With HSE06, we obtain for Li2TiMoO6 in Pnn2 a calculated minimum direct band gap of 3.19 eV. With HSE06, we obtain for NaCaAcCl6 in P3 a calculated minimum direct band gap of 6.49 eV.